Simulation summary

Crystal; Symmetry; System; Theory; Remark; Result
zinc blende CdTe; F-43m; H-on-Te substitution; DD-RSH-CAM; this method missed its lab check; "upper limit of the stable charge-state range 1 e; minimum stable charge q_min -1 e"
regular Al-O bond in the near-interface region of SiO2 on the polar surfaces of Al0.25Ga0.75N; -; 0.1 Å into the amorphous SiO2 from interface 1, the metal face, (0001), of Al0.25Ga0.75N against SiO2, total charge 0, reaction: Al-O + H2O → Al-OH + H-O; r²SCAN; "one path at one site in one model; may include a change elsewhere in the stack; only H's modes are counted, with one too many at the saddle; not checked against measurements"; "ZPE correction to the forward barrier (H) -0.024 eV; zero-point energy of the transition state minus that of the reactant state, with deuterium -0.017 eV; ΔZPE of the reverse barrier with hydrogen -0.018 eV; zero-point vibrational energy correction to the reverse activation barrier, deuterium isotope -0.013 eV; reaction ZPE change, products minus reactants, with ¹H -0.005 eV; difference in zero-point energy between products and reactants, with deuterium -0.004 eV"
Si nitride Si-N bond cleavage by OH⁻ (Si(NH2)2(OH)-NHSiH3 cluster, aqueous phase); -; with 6 extra explicit water molecules and 1 M etchant, via an associative route; LC-ωPBE-D3(BJ)/SMD//B3LYP-D4; "this method missed its lab check; the change with temperature is unreliable; ωB97M-V's Si-N barriers are far below those from measured etch rates"; decadic logarithm of the Eyring–Polanyi rate per bond in s⁻¹ at 80 °C with etchant at 1 mol dm⁻³ 3.4
reaction AlH(CH3)2* → Al(CH3)2* + H* on Al-terminated RuAl(100) precovered with 6.5 CH3 per nm²; -; surface cell area 1.07 nm²; RPBE//rev-vdW-DF2; "the layer rearranges into a higher form than its reference, and a lower one may exist; an adsorbed state may be short-lived; the barrier may be too high, as the path starts above the reactants' lowest state"; activation energy of the reverse reaction from the separately adsorbed products 1.02 eV
amorphous Ga-Zn oxide (Ga:Zn = 5:1); -; "O atom (bonded to 2 Ga and 1 Zn; 3.34 Å from the defect) at interstitial H (charge -1; as a hydroxyl; nearest metals Ga at 2.3 Å, Ga at 2.4 Å, Ga at 2.6 Å, Zn at 2.7 Å and Ga at 3.1 Å)"; LAK on r2SCAN geometries; "such values missed their lab check; a learned potential made the glass; metals trap two of the electrons"; ¹⁷O NMR quadrupolar coupling parameter C_Q 5.63 MHz
otherwise clean (110)-oriented AlAs surface; -; "reaction AsH3(g) + CH3* → AsH2* + CH4(g) (exchange with a surface group; the molecule's H atom bonds to the surface group's C atom, and the rest of the molecule stays on the surface) at a surface Al atom, with an H-terminated As neighbour, 1.36 nm² supercell"; r2SCAN+rVV10; -; "TS distance between the H and C atoms that become bonded 1.44 Å; TS bond length of the As–H bond that is cleaved 1.82 Å; TS bond length of the Al–C bond that is cleaved 2.09 Å; lower bound on the size of the imaginary frequency along the reaction coordinate at the TS 1094 cm⁻¹"
Mo1 S2; P6_3/mmc; 2H, (10-10)[-12-10] shear, all other stress components relaxed; r2SCAN+rVV10; past the first instability in r2SCAN+rVV10; frequency of the softest non-translational phonon mode in a small supercell under 17.5% shear strain (negative values denote imaginary modes) 0.56 THz
vacuum-separated Hf0.5Zr0.5O2 (101) slab containing 10 cation planes and constructed from the non-centrosymmetric orthorhombic structure (space group Pca2_1); -; adsorbate-free, polar along c, Hf and Zr ordered in alternate layers; r2SCAN+rVV10; "not checked against measurements; includes the effect of the field from its faces' net charge; it may have no barrier to the lower form; only metastable"; ΔE above the lowest-energy configuration found for the same film 61 meV per cation